Calculated properties

Σ5 (001) twist grain boundary in bcc Fe by r²SCAN (remark: not checked against measurements; r2SCAN probably overstates its magnetism) => work of decohesion to relaxed, pristine free surfaces 3.46 J m⁻²